DFT results

[RPBE on r2SCAN+rVV10 geometries] single Sb atom on freestanding 1H-phase MoSe2 monolayer with both Se atoms removed from each of two neighbouring columns (remark: not checked against measurements; leaving the opening costs more): through-plane migration barrier across the sheet from the landing site = 1.77 eV